{"compound": "β-MgMoO₄(001) surface", "system": "O (out of MgO) termination above Mo, from the bulk band edges", "method": "HSE06", "valence band maximum below the vacuum level [eV]": 9.26}